First-principles data

formula, symmetry, case, functional, remark, result
adsorbate-free Ru(0001) surface, -, "ordered monolayer of the amine C12H27N (R-NH2 → RNH2*, R = dodecyl), Γ = 4.54 molecules nm⁻², 2/cell", optB88-vdW on rev-vdW-DF2 geometries, this kind of calculation missed its lab check; such changes were mostly too negative; noisy by about 0.05 eV, WF shift vs. uncoated substrate -2.85 eV
monoclinic hafnium dioxide, -, "gold at an interstitial site (Auᵢ), charge 0, spin 1/2, about C1 symmetry, nucleus: Hf with 7 O at 2.03 to 2.29 Å, 4.39 Å from the atom with the most spin", HSE06, hardly checked against measurements for such a metal; this charge is never the stable one; the isotropic part lacks core polarization, isotropic component of the ¹⁷⁷Hf hyperfine tensor 28.8 MHz; b(¹⁷⁷Hf) in A∥ = a + 2b 1.51 MHz
[TaO(NH₃)(OH)₃(H₂O)]⁰(aq), -, distorted octahedral singlet complex, ωB97M-V/SMD//B3LYP-D4 with no outer waters, -, energy of the highest occupied molecular orbital -10.621 eV; LUMO energy (may be a diffuse state) 0.695 eV; Gibbs energy of solvation in a continuum solvent -191.9 kJ mol⁻¹; dipole moment μ 15.02 D
amorphous SiO2 with 4.1 OH per nm², -, "reaction O-H* + Hf(MeCp)2Me(OMe) → O-Hf(MeCp)2Me* + MeOH (Hf(MeCp)2Me(OMe) = methoxo(methyl)bis(methylcyclopentadienyl)hafnium) at a full inhibitor layer of (dimethylamino)trimethylsilane (bound by SiMe3(NMe2) + H* → SiC3H9* + C2H7N; 2.8 per nm²), 1.45 nm² cell, gas at 10 Pa", transition-state theory on r2SCAN+rVV10, not checked against measurements; a higher saddle may lie on the way; a spectator ligand has slipped on or left its metal; one patch of a glass that a learned potential made; the slab has a lower form; with estimated vibrations, log10 of the rate constant of the reverse reaction in s⁻¹ at 250 °C 11.0
W(110) (clean surface), -, "reaction HfCp2Me2 → Hf(C5H5)2Me* + Me* (HfCp2Me2 = bis(cyclopentadienyl)dimethylhafnium), cell footprint 1.13 nm²", RPBE//r2SCAN+rVV10, r2SCAN+rVV10 missed its lab check on barriers; the adsorbed molecule has a nearly broken bond, activation energy from the adsorbed state 1.60 eV
[Ti(C₃H₂O₄)(OH)₃(H₂O)]⁻(aq), -, "octahedral, singlet, ligand bound by 2 carboxyl O; ligand, in any protonation state: malonate", ωB97M-V/SMD//B3LYP-D4 with 12 explicit outer waters, -, total IAO charge on the outer water molecules -0.23 e
amorphous In-Ga oxide (In:Ga = 1:1), -, "In atom (bonded to 6 O; to 5 O without the defect; 3.60 Å from the defect) at interstitial H (charge -1; as H on metal; nearest metals Ga at 1.7 Å, In at 2.0 Å, In at 2.7 Å, Ga at 3.0 Å and In at 3.6 Å)", r2SCAN, "not checked against measurements; a learned potential made the glass; usually not the lowest form at this charge; without the cell's charged background, about 0.2 eV higher per unit of positive charge; with the core hole its sign may differ", initial-state ΔBE(In 1s) vs. the In mean in the defect-free film -0.26 eV; initial-state In 1s core-level shift (CLS) from the same atom's binding energy in the pristine structure 0.10 eV
"ZrO₂:Ba (Pca2₁, 3.12% cation-site substitution, 1.56% of O sites vacant for charge balance)", -, "cell and ions relaxed to zero stress, single Zr₃₁BaO₆₃ SQS cell, single-domain state, 1 along the long axis, 3 along P measured from the fluorite phase", r2SCAN, not checked against measurements, C44 83 GPa; C55 76 GPa; C66 108 GPa
zinc-blende GeSi, F-43m, "Mn on Ge's site, ordered model, neutral, 3 unpaired electrons, 1e20 defects/cm³, 300 K, relaxation-time approximation", HSE06 (partly with r2SCAN force constants) + T-matrix and Boltzmann transport, "the same calculation in r2SCAN missed its lab check; leaves out scattering by the defect's spin or reorientation; rough, as its electronic state depends on the k-points; the real, disordered material conducts heat much less well", phonon frequency at 50% thermal conductivity accumulation 2.7 THz; cutoff phonon mean free path for 50% accumulation of κ_lat 97 nm
single H2O inserted as an intact molecule or an OH pair into a low-density (5.24 g/cm³) a-InGaZnO₄ model, -, average over sites adjacent to voids, r2SCAN, "a learned potential made the glass; not checked against measurements, and a related check on crystals missed", energy of the hydroxyl pair with respect to the undissociated molecule -0.22 eV
"S–Cu pair (neutral atoms, isolated)", -, "energies in the center-of-mass system, collision at zero impact parameter, lowest state found", scalar-relativistic r2SCAN, not checked against measurements, apsis of the collision at 1000 eV 0.4804 Å; apsis of the collision at 3000 eV 0.3218 Å
the aqueous reaction H2O + In(OH)2(OInF2(H2O))(H2O) → InF2(OH)(H2O) + In(OH)3(H2O), -, "undissociated molecules at 1 mol/L in pure water, no explicit solvent", DLPNO-CCSD(T)/CBS//B3LYP-D4 plus ωB97M-V/SMD solvation, checked against only a few measurements, Gibbs free energy of reaction at 25 °C 40.7 kJ mol⁻¹
α-GeSe, Pnma, La on Ge's site, HSE06, a further charge may be stable; this method missed its lab check, most positive stable charge state 1 e; lowest stable defect charge state 0.00 e
gaseous Ru(C18H30)(cod) (C18H30 has SMILES CCc1c(CC)c(CC)c(CC)c(CC)c1CC), -, "from the crystal with space group P-1, 2 formula units per primitive cell", rev-vdW-DF2, -, electric dipole moment 3.06 D; mean Ru–C bond distance 2.215 Å
gaseous ZrCl3(SMe), -, name: trichloro(methanethiolato)zirconium, ωB97X-D3(BJ), -, Zr Hirshfeld charge 0.57 e; lowest net atomic charge on Cl from Hirshfeld population analysis -0.18 e; most positive chlorine Hirshfeld atomic charge -0.16 e; Hirshfeld charge on the methanethiolato ligand -0.04 e
β-silicon nitride, "P6₃/m, no. 176", "germanium on the silicon site complexed with oxygen on the nitrogen site (GeSi–ON), charge -1, Cs symmetry, atom: the defect's O, with 2 Si as neighbours", r2SCAN, -, on-site force constant along the stiffest axis (all other atoms fixed) 47.0 eV/Å²; intermediate principal value of the onsite force-constant tensor Φii (all other atoms clamped) 16.1 eV/Å²; smallest eigenvalue of the on-site force-constant matrix with all other atoms held fixed 7.41 eV/Å²